Q: What does ωB97M-V//ωB97X-D3(BJ) give for the reaction TeOF3(g) → TeF3(g) + O(g) (remark: not checked against measurements)?
A: The BDE at 0 K is 2.92 eV.

Q: What does r2SCAN-D4//ωB97X-D3(BJ) give for the gas-phase dissociation Al(iBu)Cl2 → AlCl2 + iBu (remark: not checked against measurements)?
A: The BDE at 0 K is 3.12 eV.

Task: estimate the ωB97M-V//ωB97X-D3(BJ) result for the gas-phase dissociation GaH(OiPr) → Ga(OiPr) + H (remark: not checked against measurements).
Answer: BDE at 0 K 0.99 eV

Task: estimate the PBE0-D3(BJ)//ωB97X-D3(BJ) result for HfF2(OH) → HfF2 + OH (gas phase) (remark: not checked against measurements; the spin-orbit correction may lower a closed shell slightly too much).
Answer: BDE at 0 K 5.60 eV

Task: estimate the B2GP-PLYP-D3(BJ)//ωB97X-D3(BJ) result for the unimolecular gas-phase decomposition of Mo(PF3) to Mo + PF3 (remark: not checked against measurements; a ground state's spin is unsure).
Answer: BDE at 0 K 0.27 eV

Task: estimate the PBE0-D3(BJ)//ωB97X-D3(BJ) result for PtCl(CO)2 → PtCl(CO) + CO (gas phase) (remark: not checked against measurements).
Answer: BDE at 0 K 1.14 eV

Task: estimate the CCSD(T)//ωB97X-D3(BJ) result for the gas-phase dissociation HfCl(OMe) → HfCl + OCH3 (remark: not checked against measurements; the spin-orbit correction may lower a closed shell slightly too much).
Answer: BDE at 0 K 5.45 eV

Task: estimate the PBE0-D3(BJ)//ωB97X-D3(BJ) result for the reaction MnCl(CO)(g) → Mn(CO)(g) + Cl(g) (remark: not checked against measurements; a ligand is only loosely held, with no true bond).
Answer: BDE at 0 K 4.48 eV